Within r2SCAN+rVV10, a gain peak (mostly the O-H stretch of hydrogen-bonded OH bonded to Si; the lower in wavenumber of 2 such) in the infrared difference spectrum (after less before, reacting groups only, field normal to the surface, 20 cm-1 line width) of the step Ge-O-H* + Hf(NMe2)4 → Ge-O-Hf(NMe2)3* + HNMe2 (earlier: GeCl4 binds at O-H and loses Cl as HCl, then H2O replaces the grafted group's Cl with OH, releasing HCl (three times)) on α-cristobalite SiO2(101) with 4.9 single silanols per nm² (1.6 nm² cell) (remark: such values missed their lab check in r2SCAN+rVV10; the product may have lower forms) is found to have a harmonic frequency ω of 3168 cm-1.

An In atom (neighbours O at 2.07, 2.11, 2.19 and 2.26 Å; H at 1.80 and 2.44 Å; nearest metal Zn at 3.07 Å; 1.8 Å from the defect) at an O vacancy holding two H (charge 0; as two H on metals; the missing O was bonded to 1 In, 1 Ga and 2 Zn; nearest metals In at 2.1 Å, Zn at 2.1 Å, Zn at 2.1 Å, Ga at 2.5 Å and Zn at 3.4 Å) in amorphous InGaZnO_x (In/Ga/Zn molar ratio 1/1/2) was studied in HSE06 ΔSCF on r2SCAN geometries (remark: not checked against measurements; a learned potential made the glass), where its In 3d core-level binding energy shift relative to the In average in the defect-free film equals 0.14 eV.